crystal, space group, method, cell volume per atom [Å^3/atom]
IrAgCuAl9, P4mm, PBEsol, 15.2